First-principles data

Formula; System; Theory; Remark; Result
amorphous multicomponent oxide with In, Ga and Zn cations in a mole ratio of 5:1:3; "O atom (bonded to 3 In; 3.15 Å from the defect) at interstitial H (charge +1; as a hydroxyl; nearest metals Zn at 2.2 Å, Ga at 2.4 Å, In at 2.5 Å, In at 2.8 Å and In at 2.9 Å)"; HSE06 on r2SCAN geometries; "such values missed their lab check; a learned potential made the glass"; ¹⁷O quadrupolar coupling constant C_Q 5.44 MHz
cleavage of the Si–C bond in SiF3-CH3, a molecular model of low-k organosilicate glass, by the OH⁻ ion in water; 2 further explicit waters, etchant at 1 mol/L, associative path; DLPNO-CCSD(T)/CBS//B3LYP-D4 plus ωB97M-V/SMD solvation; this method missed its lab check; "overall free-energy barrier ΔG‡ (25 °C, largest climb from the reactants or any earlier minimum) 150.5 kJ/mol; decadic logarithm of the Eyring–Polanyi rate per bond in s⁻¹ at 25 °C with etchant at 1 mol dm⁻³ -13.6"
dried amorphous SiO2 substrate with exposed, strained silicon sites and 1.4 × 10¹⁴ free OH groups per cm²; "N atom (in C3H8N; bonded to 2 C, and to Si of the surface; accepting an H bond from O) of reacted Hf(NEtMe)4 (split into C6H16HfN2 (on O and Si) and 2 × C3H8N (on Si)), coverage 0.69 per nm²"; r2SCAN ΔSCF on r2SCAN+rVV10 geometries; "not checked against measurements; one small patch, and a learned potential made the glass; the surface is metastable, as it has a lower form; other products may be lower"; "XPS chemical shift of N 1s referenced to N bonded to 2 C and one Hf in TEMAHf vapor 1.33 eV; initial-state term ΔE_init of the N 1s binding-energy shift from N with 2 C and one Hf as nearest neighbours in Hf(NEtMe)4 vapour 1.55 eV; screening part of the N 1s CLS (ref. N bonded to 2 C and Hf in TEMAH gas) -0.22 eV"
pristine Mo(110); "MoCl5 adsorbed on a full inhibitor layer of pyrrole (bound by pyrrole → C4H4N* + ½ H2; 4.6 per nm²), 1.54 nm² cell"; transition-state theory on rev-vdW-DF2//r2SCAN+rVV10; "not checked against measurements; each molecule is taken to wait as the bound ion; the adsorbed precursor is ionized, so this holds only at about one per cell; with estimated vibrations"; "E_a(molecular desorption, 400 °C) in the Arrhenius rate law 1.70 eV; log10(k_des/s⁻¹) for molecular desorption at 250 °C 0.4; log10(k_des/s⁻¹) for molecular desorption at 400 °C 4.1; log10(k_des/s⁻¹) for molecular desorption at 550 °C 6.4"